amorphous InGaZnO4 (cooled at 270 K/ps), O atom (bonded to 2 In and 2 Zn; 1.71 Å from the defect) at an O vacancy (charge +2; the missing O was bonded to 3 In and 1 Zn; nearest metals In at 1.8 Å, Zn at 2.2 Å, In at 2.4 Å, In at 2.6 Å and Zn at 3.3 Å) by DFT (r2SCAN) (remark: such values missed their lab check; a learned potential made the glass; includes a lasting rearrangement of the glass) -> ¹⁷O quadrupole coupling C_Q (eQV_zz/h) 3.18 MHz, quadrupolar asymmetry parameter ηQ 0.68